crystal, system, functional, remark, result
regular O atom near the interface of Al2O3 on As-terminated In0.5Ga0.5As(001), "1.5 Å into the amorphous Al2O3 from interface 1, the upper As-terminated (001) face of In0.5Ga0.5As against Al2O3, total charge +1, reaction: H in a bond of the channel → H on the interface's O", r²SCAN, "one path at one site in one model; an end point may not be fully relaxed; more than one step, with one saddle converged; the path dips below its start; the reactants have a lower arrangement; not checked against measurements", barrier for the forward reaction 0.44 eV
O vacancy adjacent to the Si(001)/SiO₂ interface in model 3, "2.0 Å into the amorphous SiO2 from interface 1, total charge 0, reaction: Si-Si + H2O → Si-OH + H-Si", HISS, one path at one site in one model; not checked against measurements, barrier for the forward reaction 1.05 eV; barrier height for the reverse reaction 2.47 eV; ΔE = E_final − E_initial -1.42 eV
regular Si-O bond near the interface of HfO2/nitrided SiO2 on Si(001), "1.4 Å into the amorphous SiO2 from interface 2, the first interface of SiO2 with HfO2, total charge 0, reaction: among the atoms of Si-O + a free H atom, a step that breaks Hf-O and Hf-O and forms Hf-O, Hf-O, Hf-O and O-H", HISS, one path at one site in one model; a more direct path may be much lower; the path may cross electronic states; may include a change elsewhere in the stack; not checked against measurements, barrier for the forward reaction 1.17 eV